Task: estimate the r2SCAN+rVV10 result for the band of the wag of H bonded to Mo and Si (2 modes per cell) at the reacting site after the step SiH2Cl2 → SiH2Cl* + Cl* on bare molybdenum (110) substrate (1.1 nm² per periodic cell) (remark: such values missed their lab check in r2SCAN+rVV10; the product may have lower forms).
Answer: harmonic vibrational frequency of the band's lowest mode 325 cm⁻¹ and max. harmonic freq. in the band 352 cm⁻¹

Q: What does HSE06 ΔSCF on r2SCAN geometries give for an O atom (neighbours Zn at 1.93 Å (which has 4 O), Zn at 1.94 Å (4 O), Ga at 2.02 Å (5 O), In at 2.25 Å (6 O)) in In-Ga-Zn oxide (amorphous, 5:1:6 metal atomic ratio) (defect-free quenched configuration #6) (remark: not checked against measurements; a learned potential made the glass)?
A: The EB(O 1s) − ⟨EB(O 1s, defect-free film)⟩ is -0.17 eV.

Task: estimate the PBEsol result for Ga:ZrO2 in the antipolar Pbca phase, 6.25 cation% Ga, with compensating V_O on 1.56% of O sites (polar-phase (111) in-plane lattice, ε∥ = -2%, this phase in its lowest-energy epitaxial orientation, single quasirandom Zr30Ga2O63 supercell) (remark: not checked against measurements).
Answer: computed bandgap (counting any defect levels) 3.4 eV

Task: estimate the r2SCAN+rVV10 result for a C atom (in C8H13Pt; bonded to 3 H and C) of the adsorbed product of the step Pt(MeCp)Me3 → Pt(MeCp)Me2* + Me* on bare Rh(111) (coverage 1.01 per nm²) (remark: the product may have lower forms).
Answer: shortest C–H bond 1.09 Å, maximum C–H bond length 1.10 Å, r(C-C) 1.48 Å and perpendicular height above the outermost heavy atom of the adsorbate-free substrate 3.6 Å

Q: What does binary-encounter-Bethe (BEB) theory on G0W0 levels//ωB97X-D3(BJ) give for gaseous Ni(CO)2(SMe2) (name: dicarbonyl(dimethyl sulfide)nickel) (remark: not checked against measurements)?
A: The σ_ion (total, electron impact, 50 eV) is 18.6 Å², the σ_ion (total, electron impact, 70 eV) is 20.3 Å², the σ_ion (total, electron impact, 100 eV) is 20.5 Å², the σ_ion (total, electron impact, 200 eV) is 17.6 Å², the σ_ion (total, electron impact, 500 eV) is 11.2 Å² and the σ_ion (total, electron impact, 1000 eV) is 7.02 Å².

Task: estimate the RPBE//r2SCAN+rVV10 result for the reaction O(g) → O(surface) on initially bare NiSi(010), in the setting Pnma, whose b is the shortest axis, after adsorbing 28.3 O per nm² (1.13 nm² cell) (remark: not checked against measurements; a rebuilt layer, which a real surface needn't reach; r2SCAN+rVV10's magnetism here may be an artefact; the starting surface has a lower form).
Answer: cumulative average reaction energy up to this coverage, starting from zero -6.26 eV

Q: What does r²SCAN give for Be on Si's site next to P on C's site in 4H-SiC (space group P63mc) (in its lowest form at each charge) (remark: the spin is unsure; not checked against measurements)?
A: The lowest eigenvalue of the elastic dipole tensor in charge state +1, with the Fermi level at the VBM (positive for lattice expansion) is 0.2 eV, the middle of the three eigenvalues of the elastic dipole P, charge state q = +1, Fermi level pinned at the VBM, P > 0 for expansion is 14.3 eV and the largest principal value of the elastic dipole tensor in charge state +1 with the Fermi level at the VBM (positive for lattice expansion) is 17.7 eV.

Task: estimate the r2SCAN on PBEsol geometries result for a-Ni36Al54C10 (structure obtained by quenching the liquid) (remark: some light atoms bonded to each other; not fully relaxed; a learned potential made the glass).
Answer: approximate Ni contribution to the projected density of states at the Fermi level 79 %, approximate Al contribution to the projected density of states at the Fermi level 15 % and approximate C contribution to the projected density of states at the Fermi level 6 %

Task: estimate the HSE06 result for an added Sn atom (bonded to 6 O at 2.02 to 2.29 Å; 7.0 Å into the amorphous InGaZn4O7 from the interface) at Sn on Zn's site with added H (charge +3; 6.2 Å into the amorphous InGaZn4O7 from the interface) in a stack of a-Al2O3-coated a-InGaZn4O7 (remark: one small model of the interface; includes a wider rearrangement of the stack).
Answer: q_Sn (IAO, ground state) 1.61 e

Task: estimate the r2SCAN+rVV10 result for the reaction Ga(CH3)2* → GaCH3* + CH3* (decomposition of an adsorbed fragment; the group's CH3 moves to a surface In atom that is bonded to its site, and its Ga atom bonds to a surface As atom that is two bonds from its site) at two bonded surface atoms (In-CH3 and As-Ga(CH3)2) on otherwise unpassivated InAs(110) surface (in-plane supercell area 1.57 nm²) (remark: this method missed its lab check on barriers).
Answer: activation energy 1.00 eV and reverse activation energy 0.42 eV

Task: estimate the LAK on r2SCAN geometries result for Si3Ge:Sb (P-4m2, [Sb] = 1.9×10²⁰ cm⁻³, 0.521% of Si sites) (ordered alloy host, neutral periodic dopants, site surrounded by 2 Si and 2 Ge, undoped r2SCAN lattice kept, Wyckoff site symmetry mm2, no SOC) (remark: the same calculation in HSE06 missed its lab check; another form is close in energy, and other methods may prefer it).
Answer: computed change in Eg with doping (host-like valence edge to host-like conduction edge) -0.014 eV

Q: What does r2SCAN+rVV10//rev-vdW-DF2 give for NH2NH(ads) on C2H5-precovered Ru(0001) with a C2H5 areal density of 5.9 × 10^14 cm⁻² (slab cell with a surface area of 1.02 nm²) (remark: the same calculation in rev-vdW-DF2 missed its lab check on clean surfaces)?
A: The ΔEf [NH3(g)/H2(g) reference] is 1.12 eV and the shift in adsorption energy vs. the clean surface (positive if weaker) is 1.07 eV.

Task: estimate the RPBE//rev-vdW-DF2 result for CH3CHO/Ni(111) (remark: the same calculation in rev-vdW-DF2 missed its lab check).
Answer: adsorption energy E_ads (negative = bound) 0.13 eV and ΔEf (vs. CH4(g), H2O(g), H2(g)) 2.83 eV

Task: estimate the rev-vdW-DF2 result for the splitting of surface-bound NH3 into surface-bound NH2 and H on the Al/Co-terminated (110) face of CoAl already carrying 6.6 Al(CH3) adsorbates per square nanometer (slab cell with a surface area of 0.91 nm²) (remark: not checked against measurements; the layer rearranges into a higher form than its reference, and a lower one may exist).
Answer: surface reaction energy ΔE, each adsorbate in its own cell 0.00 eV

Q: What does PW6B95-D3(BJ)//ωB97X-D3(BJ) give for the product complex of the gas-phase protolysis Rh(C2H4)2Cp + CH3SH → Rh(C2H4)2(CH3S) + CpH (2S+1 = 1) (remark: not checked against measurements)?
A: The 298 K enthalpy referenced to the isolated reactants is 50.9 kJ mol⁻¹.

Q: What does RPBE//r2SCAN+rVV10 give for the reaction F* + H* → HF(g) (recombinative desorption) at an adatom and the nearest rest atom (Ge-F and Ge-H) on otherwise clean Ge(111)-2×2 with adatoms (1.66 nm² cell) (remark: not checked against measurements)?
A: The reaction energy to the separated products is 0.74 eV, the ΔE(ads. products), pre-desorption reaction energy is 0.62 eV and the desorption energy of the gas-phase product is 0.13 eV.

Task: estimate the HSE06 result for a vacancy on the C site near the SiO2-on-4H-SiC(1-100) interface (1.2 Å into the 4H-SiC from interface 2, at a site bonded to 4 Si, Fermi level at the VBM of 4H-SiC, against graphite) (remark: one site in one model; not checked against measurements).
Answer: formation energy, charge state +1 3.14 eV, formation energy, charge state 0 4.43 eV and formation energy, charge state -1 7.37 eV

Task: estimate the HSE06-D3(BJ)//r2SCAN+rVV10 result for the reaction PH2C(CH3)3(g) → PHC(CH3)3* + H* (dissociative adsorption; PHC(CH3)3 goes to the As atom and H to the Ga atom) at two top atoms that face each other across a trough (bare Ga and bare As) on clean GaAs(110) (1.35 nm² cell) (remark: r2SCAN+rVV10 missed its lab check on barriers; a higher saddle may lie on the way).
Answer: transition-state energy relative to the adsorbed state 1.31 eV, ΔE‡ measured from the infinitely separated reactants -0.11 eV and reverse activation energy 0.33 eV

Q: What does optB86b-vdW on r2SCAN geometries give for Mn on Ta's site in Ta4N3 (space group I4/mmm) (vacancy-ordered rock-salt structure, the lowest of the inequivalent sites) (remark: not checked against measurements)?
A: The heat of solution of manganese (references: bulk Mn and bulk Ta) is 1.31 eV.

Task: estimate the PBE0-D3(BJ)//ωB97X-D3(BJ) result for the vapor-phase conversion of ReF6 and TiCl4 into ReClF5 and TiCl3F by exchange of ligands (remark: not checked against measurements; strong spin-orbit coupling is left out).
Answer: transition-state enthalpy (298 K, doublet, step 1 of 2) relative to infinitely separated reactants 60.2 kJ mol⁻¹

Q: What does B3LYP-D4/C-PCM give for the second transition state in the aqueous cleavage of the Si-O bond of Si(OH)3-OHf(OH)3 (a cluster model of a silicate of Hf) by H3PO4 (3 further explicit waters, etchant at 1 mol/L, associative path; at this point: H transfer)?
A: The interatomic distance r(Si-O) for the bond to the departing group is 1.661 Å and the modulus of the imaginary frequency ωi is 820 cm⁻¹.

Task: estimate the r2SCAN+rVV10 result for an unsupported (001) nanosheet comprising 6 cationic layers of orthorhombic Pca21-ZrO2 (polar c axis, 1×2 cell, 2 OH⁻ on the P+ face and 2 H⁺ on the P− face, 2 Lu_Zr + 1 V_O per 53 Å² cell, Lu in the outermost cation layer of the P+ face) (remark: not checked against measurements).
Answer: mean doping-induced bond-vector change in cation layer 1 from the positive polar face 0.97 Å, mean doping-induced bond-vector change in cation layer 2 from the positive polar face 0.28 Å, mean doping-induced bond-vector change in cation layer 3 from the positive polar face 0.09 Å, mean doping-induced bond-vector change in cation layer 4 from the positive polar face 0.03 Å, mean doping-induced bond-vector change in cation layer 5 from the positive polar face 0.02 Å and mean doping-induced bond-vector change in cation layer 6 from the positive polar face 0.01 Å

Task: estimate the DD-RSH-CAM result for Cd_Ti in tetragonal PTO (space group P4mm).
Answer: transition level (2-/0) above Ev 0.57 eV and transition level (2-/0) below Ec 3.29 eV

Q: What does rev-vdW-DF2//r2SCAN+rVV10 give for the reaction H2O → OH* + H* (dissociative adsorption) on clean (110) surface of Cu (in-plane supercell area 1.08 nm²) (remark: not checked against measurements)?
A: The adsorption energy before reaction (negative if bound) is -0.47 eV, the product energy referenced to the separated reactants is -0.49 eV and the energy of reaction from isolated reactants to product, at the best site identified is -0.54 eV.